Relaxed structures from a DFT study of these cases:
- an O vacancy with added 2 H near the interface of amorphous HfO2 on amorphous SiO2
- an O vacancy near the interface of amorphous HfO2 on amorphous SiO2

They can include metastable forms and reference structures, such as a clean host or a free molecule. Learned potentials proposed many of the starting structures, and made any amorphous part.

A periodic cell (H2Hf40O149Si35, charge -1, net moment 1 μB), relaxed in HSE06:
226
Lattice="11 0 0 0 11 0 0 0 24.3671" pbc="T T T"
O 7.008 3.686 0.056
Hf 8.009 7.346 0.145
Si 7.948 2.362 0.175
Hf 3.311 10.78 0.215
O 1.177 3.246 0.567
O 0.768 8.757 0.584
O 6.974 1.262 0.915
Hf 4.293 7.608 0.889
O 9.265 2.794 1.057
Hf 10.555 4.611 1.152
O 6.209 8.005 1.183
O 1.636 0.257 1.25
O 8.98 8.704 1.401
Hf 10.793 10.441 1.416
O 8.693 5.818 1.486
Hf 7.222 10.089 1.473
O 3.95 0.918 1.876
O 3.484 9.312 1.853
O 8.947 0.138 1.982
Hf 2.165 2.078 2.099
O 0.629 5.843 2.29
O 4.12 3.4 2.539
O 3.409 6.715 2.458
Hf 5.608 1.974 2.719
O 0.101 1.317 2.824
O 5.813 10.82 2.937
O 7.348 3.006 2.979
O 0.155 9.127 2.999
Hf 9.208 1.872 3.118
O 9.79 4.111 3.212
Hf 7.883 4.965 3.232
Hf 1.588 7.624 3.228
O 7.484 9.134 3.288
O 1.43 3.398 3.431
Hf 9.283 8.287 3.413
Hf 3.708 10.462 3.504
O 5.968 5.502 3.637
Hf 4.003 5.115 3.678
O 2.479 0.983 3.927
Hf 0.372 4.968 4.34
O 8.321 6.668 4.316
O 8.176 0.591 4.387
O 10.894 7.106 4.398
O 2.759 8.754 4.419
O 5.294 1.701 4.64
O 2.172 5.984 4.582
Hf 6.66 10.101 4.86
Hf 1.126 1.966 5.082
O 10.012 2.337 5.158
O 4.666 10.171 5.221
O 3.879 3.898 5.316
O 9.209 9.095 5.3
O 7.65 4.431 5.445
O 6.141 8.172 5.464
O 4.462 6.302 5.551
Hf 6.548 6.227 5.738
O 0.265 0.176 5.779
O 1.295 3.892 5.816
O 10.167 5.312 6.012
Hf 9.185 0.312 6.129
Hf 4.108 8.366 6.129
Hf 9.849 7.34 6.223
Hf 4.431 2.232 6.377
Hf 9.102 3.624 6.579
Hf 2.782 5.158 6.592
O 2.426 1.634 6.661
O 7.248 10.694 6.703
O 8.071 6.831 7.053
O 0.434 8.149 7.102
O 8.394 1.845 7.171
O 2.691 9.516 7.357
Hf 0.814 10.208 7.415
O 4.842 0.603 7.562
O 5.918 2.898 7.627
O 3.314 6.96 7.551
O 9.73 10.277 7.805
O 1.24 5.66 7.896
O 5.073 8.82 7.864
O 0.104 3.145 7.976
O 3.452 3.699 7.952
O 5.904 5.787 8.018
Hf 6.751 1.011 8.253
O 8.848 4.309 8.468
Hf 1.852 2.274 8.635
O 0.573 0.694 8.728
Hf 1.705 7.545 8.672
Hf 7.821 6.086 8.947
Hf 3.995 10.35 8.934
Hf 10.89 4.739 9.159
O 9.824 6.587 9.199
Hf 5.147 4.034 9.292
Hf 4.904 7.409 9.291
H 3.642 1.39 9.49
O 0.462 9.074 9.559
O 6.148 10.495 9.594
O 8.405 1.2 9.653
O 3.207 8.499 9.693
O 6.915 7.633 9.791
Hf 10.004 10.902 9.817
O 3.979 5.765 9.969
O 5.984 2.261 10.118
O 1.495 3.814 10.137
O 6.935 4.658 10.184
H 1.762 1.578 10.427
O 1.152 6.411 10.374
Hf 8.083 2.98 10.6
O 9.053 9.271 10.654
O 10.002 3.638 10.793
Hf 10.463 7.736 10.838
Hf 7.046 9.372 10.984
O 3.932 3.626 11.054
O 3.925 10.666 11.21
O 5.109 8.392 11.295
O 10.609 0.882 11.391
Hf 2.609 5.198 11.437
Hf 4.287 1.705 11.468
Hf 0.582 2.547 11.639
O 8.996 6.642 11.785
Si 4.177 9.389 12.193
O 7.369 10.897 12.182
O 7.871 2.479 12.439
O 0.422 7.769 12.531
O 2.502 1.761 12.552
O 1.133 4.35 12.757
O 7.291 8.168 12.949
O 5.5 1.582 12.97
O 3.517 6.039 13.02
O 2.841 8.971 12.984
Si 7.076 1.21 13.056
Si 8.43 6.993 13.234
O 5.237 9.735 13.411
O 0.444 2.356 13.813
Si 1.774 1.43 13.971
O 7.742 5.776 14.038
O 1.357 10.882 14.048
Si 0.115 7.373 14.061
Si 6.231 8.68 14.122
O 9.516 7.662 14.23
O 9.628 4.024 14.285
Si 0.285 4.223 14.285
Si 2.075 9.467 14.338
Si 4.34 6.108 14.395
O 0.418 5.879 14.496
O 5.418 7.345 14.486
O 7.547 0.942 14.583
O 5.027 4.644 14.615
O 1.01 8.416 14.916
O 2.785 1.852 15.118
Si 8.425 4.736 15.092
O 7.167 9.402 15.231
O 3.171 9.702 15.49
O 7.208 3.836 15.726
Si 7.809 10.844 15.711
O 0.751 3.854 15.832
O 3.497 6.363 15.776
Si 5.601 3.924 15.957
O 9.37 10.9 16.186
O 4.97 2.463 16.295
O 9.091 5.505 16.353
Si 3.451 1.981 16.575
O 0.419 1.425 16.903
Si 3.422 10.022 17.038
O 7.062 0.224 17.086
Si 0.949 2.971 17.148
O 5.055 4.811 17.218
Si 4.181 6.181 17.236
O 4.965 9.78 17.305
O 3.253 0.589 17.354
Si 10.095 0.647 17.439
O 2.548 3.007 17.439
O 5.28 7.304 17.589
Si 8.948 5.717 17.933
O 2.531 9.064 17.97
Si 6.228 10.311 18.096
O 9.207 1.797 18.185
O 7.629 6.522 18.257
O 3.044 6.427 18.364
O 0.19 3.462 18.504
O 10.208 6.544 18.502
O 6.997 8.985 18.608
O 10.415 10.571 18.611
O 8.741 4.316 18.697
Si 6.45 7.468 18.678
Si 9.7 3.086 19.039
Si 2.629 7.856 19.043
O 5.905 0.205 19.391
O 1.209 7.672 19.723
Si 10.68 7.239 19.874
Si 9.866 10.199 20.094
O 5.951 7.065 20.166
O 3.689 8.327 20.187
O 9.85 8.591 20.217
O 8.373 10.756 20.331
Si 6.945 0.454 20.594
O 9.594 2.833 20.648
O 7.124 2.037 20.765
O 10.504 6.181 21.094
Si 4.722 7.501 21.125
O 10.82 10.893 21.205
Si 8.274 2.806 21.597
O 3.893 6.236 21.688
O 6.276 10.862 21.924
O 7.726 4.278 21.956
O 5.356 8.431 22.306
O 0.942 1.871 22.593
O 0.993 7.531 22.648
Si 0.374 0.335 22.651
O 5.153 4.204 22.679
Si 10.642 6.583 22.663
O 2.546 4.103 22.778
Si 3.831 5.122 22.877
O 1.679 10.292 22.946
O 8.467 2.025 23.021
Si 6.111 9.695 22.993
Si 6.648 4.61 23.13
O 9.379 7.429 23.129
Si 1.935 2.787 23.51
O 6.761 6.138 23.537
Si 1.544 8.709 23.569
O 10.753 5.34 23.702
O 7.483 9.33 23.765
O 10.412 0.053 23.882
O 3.142 8.642 23.855
O 3.083 1.782 24.047
O 3.886 5.925 24.264
O 5.26 10.287 24.252

A periodic cell (H2Hf40O149Si35, charge -2), relaxed in HSE06:
226
Lattice="11 0 0 0 11 0 0 0 24.3671" pbc="T T T"
O 7.017 3.674 0.054
Si 7.961 2.352 0.181
Hf 8.022 7.32 0.177
Hf 3.323 10.792 0.195
O 1.224 3.218 0.559
O 0.776 8.754 0.586
O 6.979 1.25 0.901
Hf 4.299 7.618 0.881
O 9.278 2.78 1.057
O 1.633 0.274 1.192
Hf 10.556 4.596 1.166
O 6.22 7.993 1.188
O 8.987 8.69 1.413
Hf 10.797 10.446 1.419
O 8.713 5.787 1.487
Hf 7.23 10.082 1.479
O 3.497 9.32 1.84
O 3.941 0.93 1.863
O 8.945 0.13 1.99
Hf 2.139 2.06 2.128
O 0.63 5.838 2.291
O 3.421 6.717 2.439
O 4.129 3.408 2.542
Hf 5.607 1.978 2.715
O 0.101 1.276 2.794
O 5.822 10.826 2.93
O 7.364 2.979 2.985
O 0.168 9.136 2.996
Hf 9.217 1.854 3.154
O 9.808 4.093 3.214
Hf 1.598 7.622 3.224
Hf 7.905 4.943 3.288
O 7.494 9.14 3.296
O 1.407 3.376 3.433
Hf 9.296 8.297 3.435
Hf 3.721 10.456 3.503
O 5.989 5.495 3.638
Hf 4.025 5.128 3.676
O 2.462 0.953 3.93
O 8.341 6.679 4.301
O 8.214 0.571 4.424
Hf 0.38 4.972 4.351
O 10.919 7.124 4.412
O 2.788 8.748 4.389
O 5.296 1.701 4.632
O 2.187 5.987 4.562
Hf 6.677 10.103 4.875
Hf 1.141 1.951 5.124
O 10.044 2.329 5.149
O 4.681 10.167 5.216
O 3.904 3.906 5.302
O 9.228 9.107 5.317
O 7.704 4.444 5.448
O 4.478 6.305 5.544
O 6.166 8.169 5.466
O 1.326 3.905 5.797
Hf 6.576 6.226 5.763
O 0.307 0.199 5.915
O 10.181 5.333 6.016
Hf 4.117 8.361 6.126
Hf 9.234 0.255 6.185
Hf 9.898 7.361 6.255
Hf 4.462 2.262 6.381
O 2.471 1.678 6.648
Hf 9.189 3.588 6.641
Hf 2.802 5.149 6.597
O 7.248 10.676 6.723
O 8.099 6.856 7.058
O 0.453 8.178 7.144
O 8.41 1.822 7.172
O 2.688 9.464 7.32
O 4.832 0.613 7.557
O 5.941 2.897 7.644
O 3.345 6.944 7.563
Hf 0.868 10.295 7.642
O 0.036 3.229 7.858
O 3.485 3.729 7.939
O 1.257 5.662 7.89
O 5.069 8.832 7.852
O 9.704 10.237 7.876
O 5.926 5.801 7.991
Hf 6.746 0.993 8.249
O 8.809 4.306 8.508
Hf 1.884 2.146 8.646
Hf 1.718 7.536 8.646
O 0.281 0.928 8.74
Hf 7.823 6.103 8.942
Hf 3.876 10.375 8.871
Hf 10.9 4.712 9.139
O 9.839 6.585 9.191
Hf 5.127 4.042 9.298
Hf 4.898 7.43 9.277
H 3.668 1.479 9.467
O 0.487 9.116 9.583
O 6.153 10.505 9.597
O 8.345 1.245 9.685
O 3.206 8.509 9.687
O 6.905 7.641 9.791
Hf 9.908 10.954 9.865
O 3.98 5.776 9.971
O 5.953 2.288 10.148
O 1.486 3.748 10.117
O 6.902 4.699 10.199
H 1.791 1.456 10.446
O 1.16 6.404 10.364
Hf 8.058 3.035 10.601
O 9.027 9.252 10.662
O 10.004 3.608 10.784
Hf 10.467 7.751 10.813
Hf 7.019 9.379 10.975
O 3.916 3.644 11.077
O 3.922 10.685 11.188
O 5.096 8.394 11.297
Hf 2.588 5.193 11.421
O 10.586 0.848 11.468
Hf 4.28 1.717 11.457
Hf 0.585 2.505 11.618
O 9.005 6.641 11.781
Si 4.165 9.41 12.17
O 7.38 10.905 12.182
O 7.847 2.506 12.441
O 0.422 7.769 12.515
O 2.498 1.759 12.569
O 1.117 4.328 12.736
O 7.286 8.167 12.95
Si 7.068 1.222 13.042
O 5.487 1.578 12.969
O 3.486 6.043 13.018
O 2.832 8.999 12.974
Si 8.432 6.998 13.223
O 5.229 9.744 13.396
O 0.433 2.358 13.825
Si 1.761 1.433 13.979
O 7.741 5.785 14.036
Si 0.117 7.364 14.039
Si 6.218 8.685 14.106
O 1.339 10.886 14.074
O 9.52 7.663 14.223
O 9.617 4.017 14.285
Si 0.276 4.204 14.264
Si 2.066 9.471 14.334
Si 4.32 6.115 14.382
O 0.41 5.866 14.471
O 5.399 7.352 14.475
O 7.534 0.956 14.577
O 5.013 4.652 14.61
O 1.015 8.401 14.902
O 2.771 1.854 15.13
Si 8.42 4.74 15.085
O 7.147 9.41 15.223
O 3.16 9.702 15.494
O 7.197 3.849 15.724
Si 7.791 10.852 15.698
O 0.741 3.86 15.827
O 3.485 6.369 15.771
Si 5.59 3.933 15.949
O 9.353 10.902 16.181
O 4.958 2.473 16.298
O 9.092 5.502 16.351
Si 3.441 1.987 16.58
O 0.406 1.427 16.9
Si 3.413 10.027 17.038
O 7.048 0.232 17.077
Si 0.936 2.975 17.139
O 5.045 4.818 17.213
Si 4.175 6.19 17.226
O 4.955 9.783 17.309
O 3.25 0.594 17.36
Si 10.082 0.647 17.432
O 2.534 3.01 17.445
O 5.279 7.309 17.576
Si 8.946 5.716 17.929
O 2.524 9.072 17.978
Si 6.222 10.317 18.09
O 9.194 1.796 18.181
O 7.63 6.53 18.244
O 3.043 6.435 18.36
O 0.175 3.465 18.495
O 10.206 6.535 18.51
O 6.994 8.99 18.596
O 10.406 10.568 18.6
O 8.726 4.316 18.692
Si 6.448 7.473 18.665
Si 9.687 3.086 19.034
Si 2.627 7.86 19.047
O 5.902 0.206 19.39
O 1.207 7.669 19.725
Si 10.678 7.233 19.883
Si 9.863 10.197 20.088
O 5.95 7.066 20.151
O 3.69 8.325 20.189
O 9.849 8.588 20.212
O 8.367 10.75 20.316
Si 6.943 0.445 20.596
O 9.586 2.832 20.641
O 7.122 2.027 20.771
O 10.504 6.176 21.101
Si 4.726 7.493 21.122
O 10.811 10.898 21.195
Si 8.272 2.801 21.602
O 3.901 6.221 21.668
O 6.283 10.839 21.921
O 7.724 4.273 21.954
O 5.368 8.414 22.302
O 0.927 1.863 22.592
Si 0.366 0.326 22.65
O 5.158 4.201 22.683
Si 10.648 6.566 22.678
O 0.996 7.518 22.654
O 2.551 4.095 22.763
Si 3.832 5.116 22.871
O 1.665 10.277 22.923
O 8.476 2.021 23.019
Si 6.127 9.674 22.998
Si 6.653 4.605 23.138
O 9.382 7.406 23.145
Si 1.959 2.762 23.492
O 6.767 6.132 23.543
Si 1.546 8.706 23.568
O 10.766 5.315 23.703
O 3.147 8.646 23.839
O 7.498 9.311 23.765
O 10.397 0.032 23.872
O 3.133 1.74 23.927
O 3.883 5.936 24.245
O 5.273 10.263 24.251

A periodic cell (H2Hf40O149Si35, charge -2), relaxed in HSE06:
226
Lattice="11 0 0 0 11 0 0 0 24.3671" pbc="T T T"
O 7.009 3.661 0.059
Si 7.956 2.341 0.183
Hf 8.03 7.308 0.178
Hf 3.329 10.783 0.191
O 1.229 3.206 0.551
O 0.78 8.748 0.576
O 6.978 1.24 0.91
Hf 4.31 7.611 0.871
O 9.28 2.767 1.05
Hf 10.555 4.585 1.149
O 1.644 0.268 1.187
O 6.23 7.986 1.19
O 8.994 8.68 1.409
Hf 10.807 10.442 1.408
O 8.721 5.767 1.475
Hf 7.235 10.07 1.48
O 3.489 9.301 1.843
O 3.953 0.912 1.859
O 8.956 0.122 1.979
Hf 2.158 2.055 2.117
O 0.632 5.829 2.27
O 3.436 6.704 2.426
O 4.138 3.388 2.53
Hf 5.619 1.966 2.72
O 0.114 1.271 2.791
O 5.827 10.813 2.935
O 7.374 2.968 2.989
O 0.188 9.137 2.983
Hf 9.227 1.845 3.14
O 9.82 4.07 3.206
Hf 1.616 7.622 3.201
Hf 7.916 4.937 3.297
O 7.505 9.136 3.296
O 1.425 3.367 3.423
Hf 9.312 8.298 3.428
Hf 3.733 10.445 3.499
O 6.003 5.471 3.633
Hf 4.04 5.114 3.665
O 2.484 0.95 3.93
Hf 0.388 4.967 4.318
O 8.376 6.674 4.279
O 8.218 0.565 4.407
O 10.946 7.128 4.393
O 2.8 8.731 4.394
O 2.192 5.971 4.532
O 5.301 1.691 4.64
Hf 6.689 10.094 4.879
Hf 1.153 1.946 5.114
O 10.057 2.295 5.157
O 4.691 10.157 5.216
O 3.893 3.888 5.29
O 9.245 9.106 5.309
O 7.732 4.443 5.458
O 4.471 6.306 5.505
O 6.173 8.162 5.466
O 1.312 3.888 5.784
Hf 6.584 6.219 5.789
O 0.322 0.165 5.866
O 10.203 5.333 5.982
Hf 4.134 8.345 6.11
Hf 9.238 0.274 6.161
Hf 9.927 7.361 6.236
Hf 4.441 2.237 6.38
Hf 9.238 3.601 6.64
Hf 2.779 5.175 6.554
O 2.453 1.626 6.683
O 7.278 10.683 6.72
O 8.148 6.857 7.037
O 0.477 8.217 7.124
O 8.418 1.841 7.16
O 2.744 9.503 7.333
O 3.335 6.949 7.53
O 4.862 0.577 7.555
Hf 0.892 10.293 7.573
O 5.897 2.872 7.652
O 9.768 10.255 7.843
O 0.087 3.252 7.905
O 3.432 3.76 7.875
O 1.235 5.69 7.871
O 5.952 5.889 7.87
O 5.122 8.763 7.864
Hf 6.776 1.028 8.256
O 8.833 4.299 8.495
O 0.412 0.882 8.742
Hf 1.973 2.258 8.687
Hf 1.726 7.54 8.654
H 2.505 0.339 8.854
Hf 7.797 6.057 8.904
Hf 4.106 10.267 8.892
Hf 10.902 4.739 9.178
O 9.814 6.582 9.214
Hf 4.914 7.306 9.264
Hf 4.966 3.839 9.356
O 0.518 9.115 9.573
O 6.187 10.45 9.55
O 8.401 1.236 9.659
O 3.252 8.45 9.669
O 6.906 7.578 9.817
Hf 9.964 10.956 9.846
O 3.931 5.694 9.939
O 6.84 4.653 10.124
O 6.031 2.21 10.172
O 1.512 3.792 10.15
O 1.145 6.414 10.36
H 1.923 1.554 10.467
Hf 8.012 3.028 10.596
O 9.052 9.262 10.635
O 10.002 3.599 10.788
Hf 10.472 7.745 10.816
Hf 7.05 9.34 10.971
O 3.95 10.675 11.124
O 5.103 8.392 11.292
O 10.65 0.833 11.447
O 3.953 3.723 11.358
Hf 4.143 1.744 11.455
Hf 2.601 5.223 11.495
Hf 0.58 2.526 11.632
O 9.017 6.656 11.808
O 7.369 10.888 12.149
Si 4.176 9.426 12.154
O 7.835 2.493 12.436
O 0.434 7.751 12.522
O 2.419 1.678 12.604
O 1.118 4.322 12.77
O 5.449 1.542 12.913
Si 7.023 1.21 13.003
O 7.29 8.178 12.958
O 2.817 9.079 12.952
O 3.455 6.14 13.067
Si 8.439 7.014 13.246
O 5.225 9.748 13.393
O 0.379 2.361 13.84
Si 1.685 1.408 14.02
Si 0.122 7.357 14.047
O 7.735 5.808 14.055
Si 6.217 8.701 14.11
O 9.529 7.684 14.239
O 1.261 10.866 14.152
O 9.591 4.021 14.301
Si 0.251 4.199 14.288
Si 2.06 9.477 14.34
Si 4.311 6.157 14.418
O 7.493 0.95 14.545
O 0.386 5.858 14.49
O 5.406 7.375 14.505
O 4.988 4.685 14.621
O 1.048 8.369 14.907
O 2.713 1.857 15.145
Si 8.399 4.748 15.098
O 7.143 9.42 15.23
O 3.166 9.709 15.49
O 7.172 3.857 15.725
Si 7.768 10.876 15.685
O 0.717 3.856 15.849
O 3.486 6.401 15.812
Si 5.565 3.943 15.947
O 9.329 10.932 16.171
O 4.929 2.481 16.272
O 9.068 5.507 16.366
Si 3.42 1.988 16.578
O 0.395 1.425 16.914
Si 3.414 10.027 17.037
O 7.021 0.257 17.064
Si 0.926 2.971 17.158
O 5.033 4.811 17.229
Si 4.186 6.196 17.257
O 4.952 9.771 17.318
O 3.255 0.594 17.36
Si 10.062 0.651 17.433
O 2.524 3.007 17.459
O 5.309 7.299 17.591
Si 8.957 5.718 17.946
O 2.525 9.074 17.981
Si 6.219 10.328 18.084
O 9.181 1.799 18.19
O 7.665 6.552 18.301
O 3.063 6.447 18.399
O 0.172 3.456 18.518
O 10.237 6.523 18.504
O 7.01 9.009 18.586
O 10.378 10.559 18.591
O 8.729 4.319 18.709
Si 6.469 7.492 18.682
Si 9.681 3.082 19.049
Si 2.632 7.875 19.065
O 5.898 0.207 19.391
O 1.21 7.686 19.738
Si 10.684 7.232 19.879
Si 9.853 10.189 20.084
O 5.959 7.099 20.167
O 3.689 8.347 20.211
O 9.839 8.58 20.204
O 8.361 10.746 20.334
Si 6.934 0.44 20.602
O 9.58 2.82 20.653
O 7.111 2.022 20.78
O 10.508 6.172 21.093
Si 4.726 7.502 21.133
O 10.815 10.887 21.182
Si 8.265 2.791 21.61
O 3.904 6.218 21.659
O 6.268 10.828 21.923
O 7.727 4.265 21.964
O 5.364 8.403 22.33
Si 0.373 0.317 22.637
O 0.939 1.853 22.579
O 5.159 4.196 22.678
Si 10.653 6.556 22.671
O 1.003 7.505 22.651
O 2.556 4.086 22.755
Si 3.833 5.112 22.861
O 1.67 10.268 22.912
O 8.465 2.004 23.023
Si 6.132 9.667 23.007
Si 6.651 4.597 23.143
O 9.388 7.394 23.143
Si 1.966 2.753 23.483
O 6.766 6.123 23.551
Si 1.551 8.699 23.559
O 10.771 5.299 23.687
O 3.151 8.643 23.836
O 7.507 9.306 23.764
O 10.406 0.028 23.861
O 3.139 1.732 23.925
O 3.883 5.932 24.236
O 5.282 10.252 24.267

A periodic cell (H2Hf40O149Si35, charge -3, net moment 1 μB), relaxed in HSE06:
226
Lattice="11 0 0 0 11 0 0 0 24.3671" pbc="T T T"
O 7.014 3.667 0.036
Si 7.96 2.346 0.174
Hf 8.03 7.307 0.199
Hf 3.331 10.803 0.179
O 1.276 3.199 0.548
O 0.774 8.768 0.574
O 6.977 1.237 0.877
Hf 4.298 7.618 0.886
O 9.285 2.772 1.033
O 1.636 0.302 1.152
Hf 10.523 4.614 1.169
O 6.222 8.002 1.189
O 8.762 5.776 1.434
O 8.981 8.692 1.419
Hf 10.809 10.468 1.409
Hf 7.234 10.089 1.476
O 3.929 0.936 1.842
O 3.495 9.318 1.826
O 8.954 0.141 1.98
Hf 2.141 2.076 2.142
O 0.624 5.84 2.296
O 3.386 6.719 2.421
O 4.096 3.38 2.55
Hf 5.6 1.982 2.719
O 0.11 1.278 2.777
O 7.365 2.956 2.947
O 5.798 10.839 2.918
O 0.187 9.163 2.99
Hf 9.228 1.869 3.147
O 9.838 4.063 3.195
Hf 1.589 7.617 3.23
Hf 7.895 4.924 3.329
O 7.508 9.204 3.308
Hf 9.312 8.358 3.45
O 1.419 3.38 3.456
O 5.938 5.519 3.472
Hf 3.696 10.448 3.497
Hf 4.008 5.137 3.666
O 2.459 0.953 3.934
O 8.359 6.745 4.288
O 8.227 0.595 4.425
Hf 0.364 4.978 4.351
O 10.907 7.14 4.417
O 2.794 8.74 4.381
O 2.17 5.994 4.564
O 5.344 1.713 4.651
Hf 6.636 10.173 4.866
Hf 1.154 1.968 5.141
O 10.06 2.331 5.155
O 4.633 10.216 5.224
O 3.906 3.901 5.305
O 9.249 9.133 5.344
O 7.72 4.375 5.419
O 6.138 8.252 5.401
O 4.482 6.32 5.482
Hf 6.638 6.262 5.513
O 1.323 3.921 5.808
O 0.316 0.208 5.928
O 10.172 5.337 6.022
Hf 4.158 8.354 6.114
Hf 9.238 0.252 6.184
Hf 9.865 7.36 6.264
Hf 4.481 2.277 6.394
Hf 9.177 3.582 6.629
Hf 2.816 5.155 6.584
O 2.486 1.693 6.656
O 7.239 10.697 6.719
O 8.046 6.804 7.025
O 8.424 1.817 7.188
O 0.434 8.171 7.154
O 2.683 9.447 7.331
O 4.834 0.621 7.572
O 3.365 6.939 7.554
Hf 0.867 10.288 7.646
O 5.953 2.901 7.67
O 0.059 3.223 7.873
O 1.27 5.662 7.893
O 5.075 8.829 7.863
O 9.698 10.24 7.886
O 3.492 3.738 7.95
O 5.846 5.762 8.171
Hf 6.751 0.997 8.257
O 8.812 4.295 8.505
Hf 1.885 2.152 8.647
Hf 1.733 7.537 8.631
O 0.287 0.922 8.751
Hf 7.787 6.072 8.919
Hf 3.876 10.365 8.868
Hf 10.899 4.718 9.133
O 9.815 6.585 9.183
Hf 5.122 4.068 9.322
Hf 4.908 7.413 9.278
H 3.666 1.482 9.478
O 0.483 9.115 9.589
O 6.159 10.501 9.6
O 8.344 1.232 9.699
O 3.206 8.506 9.694
O 6.922 7.638 9.794
Hf 9.915 10.948 9.868
O 3.937 5.795 10.018
O 1.486 3.756 10.128
O 5.949 2.283 10.173
O 6.929 4.678 10.25
O 1.139 6.402 10.358
H 1.79 1.463 10.451
Hf 8.066 3.024 10.618
O 9.031 9.253 10.676
O 10.007 3.609 10.79
Hf 10.462 7.739 10.8
Hf 7.023 9.372 10.965
O 3.907 3.65 11.111
O 3.927 10.687 11.196
O 5.104 8.394 11.311
Hf 2.571 5.199 11.426
O 10.584 0.849 11.477
Hf 4.288 1.724 11.454
Hf 0.584 2.505 11.618
O 9.012 6.638 11.8
Si 4.168 9.411 12.172
O 7.362 10.889 12.2
O 7.852 2.49 12.461
O 0.421 7.757 12.514
O 2.491 1.752 12.574
O 1.096 4.322 12.752
O 5.479 1.577 12.985
O 3.463 6.043 13.042
O 7.282 8.163 12.961
O 2.829 8.999 12.972
Si 7.057 1.213 13.05
Si 8.433 7.002 13.233
O 5.214 9.739 13.418
O 0.425 2.349 13.839
Si 1.755 1.427 13.979
Si 0.113 7.359 14.035
O 7.742 5.788 14.05
Si 6.21 8.679 14.109
O 1.337 10.879 14.088
O 9.519 7.671 14.234
O 9.607 4.003 14.307
Si 0.267 4.197 14.269
Si 2.066 9.463 14.332
Si 4.31 6.112 14.392
O 0.39 5.861 14.483
O 5.394 7.345 14.485
O 7.522 0.949 14.589
O 5.007 4.65 14.623
O 1.018 8.391 14.901
O 2.766 1.85 15.133
Si 8.415 4.74 15.095
O 7.137 9.4 15.236
O 3.159 9.689 15.498
O 7.193 3.85 15.739
Si 7.779 10.843 15.704
O 0.741 3.858 15.835
O 3.484 6.365 15.789
Si 5.585 3.928 15.957
O 9.341 10.894 16.186
O 4.956 2.466 16.302
O 9.084 5.51 16.359
Si 3.438 1.979 16.578
O 0.403 1.421 16.898
Si 3.407 10.018 17.041
O 7.034 0.226 17.083
Si 0.935 2.967 17.14
O 5.04 4.804 17.229
Si 4.184 6.185 17.237
O 4.944 9.766 17.332
O 3.25 0.586 17.359
Si 10.078 0.641 17.43
O 2.533 2.999 17.449
O 5.306 7.292 17.567
Si 8.959 5.716 17.938
O 2.511 9.068 17.98
Si 6.214 10.312 18.101
O 9.193 1.792 18.178
O 7.655 6.538 18.28
O 3.06 6.441 18.376
O 0.178 3.454 18.499
O 10.228 6.526 18.51
O 6.994 8.989 18.604
O 10.408 10.563 18.595
O 8.733 4.311 18.69
Si 6.455 7.469 18.674
Si 9.689 3.079 19.036
Si 2.63 7.864 19.057
O 5.896 0.204 19.398
O 1.214 7.664 19.736
Si 10.684 7.229 19.889
Si 9.864 10.195 20.085
O 5.942 7.059 20.15
O 3.697 8.341 20.189
O 9.85 8.586 20.203
O 8.367 10.748 20.305
Si 6.946 0.447 20.598
O 9.59 2.827 20.64
O 7.128 2.031 20.756
O 10.502 6.174 21.1
Si 4.726 7.5 21.127
O 10.812 10.902 21.183
Si 8.273 2.803 21.6
O 3.891 6.232 21.663
O 7.73 4.277 21.944
O 6.294 10.844 21.924
O 5.38 8.422 22.292
Si 0.371 0.326 22.643
O 0.929 1.862 22.58
O 0.994 7.52 22.647
O 2.565 4.089 22.743
O 5.166 4.213 22.657
Si 10.654 6.556 22.684
Si 3.835 5.118 22.863
O 1.664 10.27 22.902
O 8.47 2.014 23.007
Si 6.141 9.675 23.002
Si 6.658 4.612 23.131
O 9.385 7.389 23.153
Si 1.986 2.746 23.474
O 6.769 6.137 23.535
Si 1.549 8.707 23.561
O 10.797 5.296 23.684
O 3.174 1.708 23.825
O 3.15 8.64 23.827
O 7.511 9.312 23.76
O 10.393 0.032 23.855
O 3.89 5.934 24.237
O 5.279 10.258 24.247
